Simulation summary

1. hydroxylated monoclinic ZrO2(-111), with 4.5 bridging OH per nm², C atom (bonded to O and Co; one of 2 alike) of intact adsorbed CoCp(CO)2, coverage 0.75 per nm²: r2SCAN ΔSCF on r2SCAN+rVV10 geometries (remark: its lab check passed, but had no case like this; less sure, as electrons probably drifted into a level that the hole pulls down) EB(C 1s) (adsorbate-free surface E_vac = 0, calibrated to one experimental line) 292.44 eV
2. a-InGaZnO (In:Ga:Zn = 3:2:1), O atom (neighbours Ga at 1.88 Å (which has 4 O), Ga at 1.92 Å (4 O), In at 2.21 Å (5 O), In at 2.38 Å (5 O); 2.46 Å from the defect) at an O vacancy holding one H (charge +1; as H on metal; the missing O was bonded to 1 In, 2 Ga and 1 Zn; nearest metals Ga at 1.9 Å, In at 2.4 Å, Zn at 2.5 Å, Ga at 2.6 Å and Ga at 3.5 Å): HSE06 ΔSCF on r2SCAN geometries (remark: not checked against measurements; a learned potential made the glass; without the cell's charged background, about 0.2 eV higher per unit of positive charge) O 1s core-level shift (CLS) from the mean O binding energy in the pristine film 1.35 eV
3. reaction Ni(PF3)* → Ni* + PF3* on Ni-terminated δ-Ni2Si(100) (axes b < a < c) precovered with 15.3 Si per nm², 1.05 nm² cell: harmonic transition-state theory on rev-vdW-DF2 (remark: this method missed its lab check on clean surfaces' barriers) 200 °C forward rate constant, log10(k/s⁻¹) 2.7, 300 °C forward rate constant, log10(k/s⁻¹) 4.6, 400 °C forward rate constant, log10(k/s⁻¹) 6.0, 300 °C reverse rate constant per site at unit coverages, log10(k/s⁻¹) 9.7
4. HCOOH* dissociation to HCOO* + H* on CH₂CHCHCH₂/Mo(110) with 1.8 CH₂CHCHCH₂ species/nm², 1.12 nm² cell: harmonic transition-state theory on RPBE//rev-vdW-DF2 (remark: the layer has a lower arrangement that the search missed; any barrier to entering the layer is left out) base-10 logarithm of the reaction probability per incident gas molecule at 300 °C, if not blocked by the layer -3.6
5. transition state 1 in the aqueous-phase Ta–O scission of the Ta₂O₅ model cluster TaO(OH)₂-OTaO(OH)₂ by NH₃, 3 further explicit waters, etchant at 1 mol/L, a path on which the metal first binds the new group; at this point: Ta-N forms and H transfer: ωB97M-V/SMD//B3LYP-D4 bond order (Wiberg) of the Ta–O linkage to the departing fragment 0.48, IAO partial charge of the central Ta 1.94 e, IAO charge on the leaving O -0.79 e, bond order (Wiberg) of the nascent Ta–N bond 0.07
6. rhombohedral IGZO (space group R3m), Sb atom occupying a Zn lattice site, ordered model, charge +3: PBEsol (partly with r2SCAN force constants) + T-matrix (remark: not checked against measurements; the defect's scattering is probably a little low; a charged defect's resonance can depend on the cell's size; the real, disordered material conducts heat much less well) lowest phonon resonance frequency (sharp or broad resonance) in the scattering phase shifts 2.4 THz
7. additional F atom in a-WN, mean over cells, no tunneling: r2SCAN + harmonic transition-state theory (remark: not checked against measurements; a cell of the glass isn't fully settled; the settled glass's own saddles weren't calculated, which makes the barrier unsure; a most stable site has a host atom moved to another place, and a lower one may have been missed; for H in metallic glasses such barriers are mostly above the measured ones; a learned potential made the glass; may be off by several orders of magnitude) log₁₀(D/m² s⁻¹) at 25 °C -54.6, log₁₀(D/m² s⁻¹) at 100 °C -45.0, log₁₀(D/m² s⁻¹) at 400 °C -28.0
8. bare anatase TiO2(101), surface Ti atom (bonded to 5 O, and to I of the adsorbate; 0.8 Å below the adsorbate-free surface's top heavy atom) beside reacted SiH2I2 (split into H2ISi (on O and Ti) and I (on Ti)), coverage 0.86 per nm²: r2SCAN ΔSCF on r2SCAN+rVV10 geometries (remark: its lab check passed, but had no case like this; other products may be lower; less sure, as electrons probably drifted into a level that the hole pulls down; less sure for a transition metal in a compound) titanium 2p3/2 core-electron binding energy shift (ΔCEBE) from the same level in the substrate -0.24 eV, core-hole screening contribution to the Ti 2p3/2 BE shift relative to the substrate signal 0.09 eV
9. •Si≡O3 defect near the SiO₂/Si(110) interface, 4.3 Å into the amorphous SiO2 from interface 2, total charge 0, reaction: Si-H + HCl → Si-Cl + H2: r2SCAN + transition-state theory with a kT/h prefactor (remark: one path at one site in one model; not checked against measurements) log10 of the ZPE-corrected reverse rate constant in s⁻¹ at 125 °C -19.1, log10 of the ZPE-corrected reverse rate constant in s⁻¹ at 400 °C -5.8
10. cubic magnesium zinc selenide MgZn₇Se₈ (space group F4̄3m), Cr atom occupying a Mg lattice site, an ordered alloy: HSE (remark: this method missed its lab check on levels) free-to-bound emission linewidth at 300 K (electron capture in charge state +1) 0.32 eV
11. individual Ag adatom at the Pd(111) B-step with triangular microfacets: transition-state theory on r2SCAN+rVV10 with PBEsol's prefactor (remark: this method missed its lab check on barriers; the slab's magnetism may be an artefact) hopping rate per path for step descent at 25 °C 1000 s⁻¹, hopping rate per path for step descent at 100 °C 71000 s⁻¹, hopping rate per path for step descent at 250 °C 8.9e+06 s⁻¹, hopping rate per path for step descent at 400 °C 1.3e+08 s⁻¹
12. Si–Si backbond rupture by NH₂O⁻ in an aqueous medium at a Si(100) site modeled as SiHF-Si on an edge of a Si10 cage with H termination, 3 further explicit waters, etchant at 1 mol/L, associative path: LC-ωPBE-D3(BJ)/SMD//B3LYP-D4 (remark: this method missed its lab check) ΔG(TS4) vs. separated reactants (H transfer, 25 °C) 7.1 kJ/mol, relative free energy of the product complex (PC) at 25 °C, with the sum of the isolated reactants set to zero -102.6 kJ/mol
13. the aqueous oxidation of the Si-Ge bond of SiH(GeH3)2-GeH3 (a cluster model of SiGe) by peracetic acid with HF, 3 further explicit waters, etchant at 1 mol/L, its parts already together, one-step oxidation: ωB97M-V/SMD//B3LYP-D4 (remark: this method missed its lab check; ωB97M-V's barriers for Ge and SiGe are far above those from measured etch rates) gas-phase electronic contribution to ΔG‡ at 25 °C 80.5 kJ/mol, implicit solvation term in ΔG‡ (25 °C) -11.3 kJ/mol, vibrational zero-point term in the activation Gibbs energy at T = 25 °C -2.4 kJ/mol, ΔH‡_thermal (25 °C, excl. ZPE) 2.2 kJ/mol, entropic contribution (−TΔS‡) to the Gibbs free energy of activation at 25 °C 52.6 kJ/mol
14. aqueous SiH(SiH₃)(OH)-SiH₃ + H2O reaction assisted by NH₃ (Si–Si cleavage in a cluster model of silicon), 3 further explicit waters, etchant at 1 mol/L, associative path: PBE0-D3(BJ)/SMD//B3LYP-D4 (remark: this method missed its lab check) ΔG of the reactant complex vs. separated reactants (25 °C) 9.3 kJ/mol, first transition-state free energy with respect to infinitely separated reactants (silicon–oxygen bond formation and hydrogen transfer, 25 °C) 44.5 kJ/mol, free energy of intermediate 1 (adduct) at 25 °C with respect to the separated reactants 40.5 kJ/mol, Gibbs free energy of TS2 (Si–Si bond cleavage) relative to the separated reactants at 25 °C 53.1 kJ/mol, relative free energy of the bond-cleaved second intermediate bearing a new group on its center (25 °C, sum of isolated reactants set to zero) 34.5 kJ/mol, ΔG(separated reactants → H-transfer TS3) at 25 °C 35.6 kJ/mol
15. hexagonal tantalum(III) nitride (space group P6̄m2), isolated 2.94 nm thick (112̄0) slab, 20 atomic layers, 300 K, current along [1-100]: RPBE on rescaled r2SCAN geometries (remark: not checked against measurements) ballistic electrical conductance per unit transverse length 2.90 G₀/nm, Sharvin conductance per unit cross section GSh/A 0.0759 ×10¹⁵ S/m², per-area ballistic conductance ratio (G/A)/(G/A)_bulk 1.84, conductivity ratio σ/σ_bulk assuming equal, constant relaxation times 1.20, majority-spin ballistic conductance fraction G_maj/(G_maj + G_min) 62 %
16. corundum (aluminum(III) oxide), Si-Cl pair (Si_Al–Cl_O), charge +1, spin 1/2, about C1 symmetry, nucleus: Si with 3 O at 1.68 to 1.73 Å and 1 Cl at 2.38 Å, part of the defect and with the most spin: PBEsol on HSE06 geometries (remark: this charge is never the stable one; the isotropic part lacks core polarization) ²⁹Si isotropic hf coupling (Axx + Ayy + Azz)/3 -2151 MHz, anisotropic part b of the silicon-29 hyperfine interaction (where A∥ = a + 2b) -43.2 MHz
17. a regular Si-Si bond near the interface of SiO2 on Si0.75Ge0.25(001) strained to Si, 1.5 Å into the Si0.75Ge0.25 from interface 1, total charge 0, reaction: Si-Si + HF → Si-F + H-Si: r2SCAN+rVV10 + transition-state theory with a kT/h prefactor (remark: one path at one site in one model; not checked against measurements) log10 of the ZPE-corrected reverse rate constant in s⁻¹ at 125 °C -8.7, log10 of the ZPE-corrected reverse rate constant in s⁻¹ at 400 °C 0.4
18. bixbyite diindium trioxide (space group Ia3̄), Os atom occupying an In lattice site, on the In site with 6 O neighbours at a mean 2.18 Å, net spin 3 μB at charge +2 and 2 μB at charge +1: r²SCAN mass-weighted displacement ΔQ between charge states +2 and +1 1.41 amu^½ Å, peak atomic displacement for the +2/+1 charge-state pair 0.09 angstrom
19. •N≡Ga2Al dangling bond with an added F, near the interface of Si₃N₄ on polar-face Al₀.₂₅Ga₀.₇₅N, 1.0 Å into the Al0.25Ga0.75N from interface 2, the N face, (000-1), of Al0.25Ga0.75N against Si3N4: TASK (remark: one site in one model; a lower structure may be missing; the passivant doesn't stay bonded at the defect; the defect moves or rebonds away from this site; its depth differs with its charge; the same calculation in HSE06 missed its lab check) defect transition level (-1/-2) above EV of Al₀.₂₅Ga₀.₇₅N 1.29 eV
20. the gas-phase ligand exchange Mo(CH3)3F3 + Al(CH3)3 → Mo(CH3)4F2 + Al(CH3)2F: r2SCAN-D4//ωB97X-D3(BJ) (remark: not checked against measurements) enthalpy of the singlet transition state for step 2 of 2 relative to the separated reactants at 298 K -78.9 kJ/mol
21. h-boron nitride, H interstitial, net spin 0 μB at charge +1 and 1 μB at charge 0: HISS (remark: one charge is never the lowest (negative U); this method missed its lab check) charge-state transition level (+1/0) referenced to the VBM 4.20 eV, charge-state transition level (+1/0) under the CBM 2.05 eV
22. the gas-phase protolysis Rh(acac)(cod) + (CH3)3CNH2 → Rh((CH3)3CNH)(cod) + Hacac, Hacac: acetylacetone (enol), acac: acetylacetonate, cod: 1,5-cyclooctadiene: ωB97X-D3(BJ) entropy of reaction at 298 K and 1 bar 13.4 J/(mol K), ZPE correction to ΔH_rxn -5.1 kJ/mol
23. amorphous oxide of In and Zn in the atomic ratio 1:1, Zn atom (bonded to 4 O; 3.72 Å from the defect) at an O vacancy holding two H (charge +2; as one H on metal and a hydroxyl; the missing O was bonded to 3 In and 1 Zn; nearest metals Zn at 1.8 Å, In at 2.2 Å, In at 2.3 Å, In at 2.8 Å and In at 3.0 Å): LAK on r2SCAN geometries (remark: such values missed their lab check; a learned potential made the glass) nuclear quadrupole coupling constant C_Q of ⁶⁷Zn -26.5 MHz
24. gaseous Ti(OMe)4(OH2), name: aquatetramethoxotitanium: G0W0@ωB97X-D3(BJ)//ωB97X-D3(BJ) (remark: not checked against measurements) binding energy of occupied level 1, counted from the highest, with levels of like energy grouped 9.8 eV, binding energy of occupied level 2, counted from the highest, with levels of like energy grouped 10.2 eV, binding energy of occupied level 3, counted from the highest, with levels of like energy grouped 10.4 eV, binding energy of occupied level 4, counted from the highest, with levels of like energy grouped 10.8 eV, binding energy of occupied level 5, counted from the highest, with levels of like energy grouped 11.1 eV, binding energy of occupied level 6, counted from the highest, with levels of like energy grouped 12.9 eV
25. the reaction Ru(CH2CHCH2)2(cod)* → Ru(CH2CHCH2)(cod)* + CH2CHCH2* on Ru(0001) precovered with 10.1 H per nm², 1.59 nm² cell, cod: 1,5-cyclooctadiene: r2SCAN+rVV10//rev-vdW-DF2 (remark: the same calculation in rev-vdW-DF2 missed its lab check on clean surfaces' barriers; the search may have missed a lower arrangement of the layer; the clean surface's value is doubtful) change in apparent activation energy relative to the clean surface, both measured from the gas phase 0.50 eV
26. hydrolysis of Si(NH₂)₃–NHSi(CH₃)₃ (a cluster mimicking SiCN) at the Si–N bond promoted by H₃PO₄(aq), 3 further explicit waters, etchant at 1 mol/L, associative path: ωB97M-V/SMD//B3LYP-D4 (remark: this method missed its lab check; no saddle was found, so a constrained structure stands in for it) free energy of the third transition state (Si-N bond breaking) with respect to the isolated reactants at 25 °C -26.8 kJ/mol
27. a-InGaZnO (In:Ga:Zn = 1:3:2), O atom (neighbours Ga at 1.93 Å (which has 5 O), Ga at 1.99 Å (5 O), Ga at 2.03 Å (4 O), In at 2.28 Å (5 O); 2.35 Å from the defect) at an O vacancy (charge 0; the missing O was bonded to 1 In and 2 Ga; nearest metals Ga at 1.6 Å, Ga at 1.8 Å, In at 2.5 Å, Ga at 3.0 Å and Zn at 3.2 Å): r²SCAN (remark: not checked against measurements; a learned potential made the glass; with the core hole its sign may differ) initial-state O 1s core-level shift (CLS) from the mean O binding energy in the defect-free film 0.50 eV, initial-state chemical shift of the O 1s XPS binding energy from the same atom's defect-free value 0.46 eV
28. isopropanol adsorbed on clean Ni(111), coverage 1.20 per nm², intact: vdW-DF2 (remark: the same calculation in r2SCAN+rVV10 missed its lab check) ΔE_ads (negative means binding) -0.55 eV
29. single Si vacancy in the near-interface region of Al₂O₃ on (001)-oriented Si, 0.4 Å into the Si from interface 2, the lower (001) face of Si against Al2O3, at a site bonded to 2 O + 2 Si, Fermi level at the VBM of Si, against Si: HISS (remark: one site in one model; includes a wider rearrangement of the stack; the carrier is trapped on other atoms nearby; its rebonding leaves an atom further out short of a bond; not converged with the cell's size; not checked against measurements) formation energy of the defect with charge q = +1 3.50 eV
30. amorphous oxide of Ga and Zn in the atomic ratio 1:1, O atom (neighbours Ga at 1.88 Å (which has 4 O), Ga at 1.92 Å (3 O), Ga at 2.04 Å (5 O); 3.17 Å from the defect) at an O vacancy holding one H (charge 0; as H on metal; the missing O was bonded to 1 Ga and 2 Zn; nearest metals Zn at 1.6 Å, Ga at 1.9 Å, Zn at 1.9 Å, Ga at 3.3 Å and Ga at 3.4 Å): HSE06 on r2SCAN geometries (remark: a learned potential made the glass; this form is never the stable one in HSE06) local s spin magnetization inside the PAW sphere 0.005 electrons, p-electron spin moment of the atom within its PAW sphere 0.050 electrons
31. a shorted capacitor of tetragonal (P4mm) PbTiO3 (001) between VN(001) electrodes, 16 cation planes thick, ending in TiO2 below and PbO above, rock-salt VN strained to fit the film, abrupt single-domain model, polarized toward the top interface: PBEsol with a finer k-mesh on r2SCAN+rVV10 geometries (remark: the same calculation in HSE06 missed its lab check; the electrode is strained by up to 5.3%; sensitive to spin; carriers spilled into the film in r2SCAN+rVV10, so barriers and fields reflect a pinned band edge, not the interface; electrons in the film probably pin an interface's barrier) electron barrier Φe at the interface with negative bound polarization charge 0.10 eV, EC − EF at the interface that the polarisation points towards -0.07 eV, p-type Schottky barrier with polarisation pointing away from the interface 1.59 eV, hole Schottky barrier height with polarization pointing toward the interface 1.76 eV
32. m-hafnium(IV) oxide, In-F pair (In_Hf–F_O), charge +1, spin 1/2, on the O site with 3 Hf at a mean 2.08 Å, about C1 symmetry, nucleus: Hf with 7 O at 2.04 to 2.26 Å, 2.26 Å from the atom with the most spin: r2SCAN on HSE06 geometries spin density integrated over the atom's Voronoi cell -0.011 electrons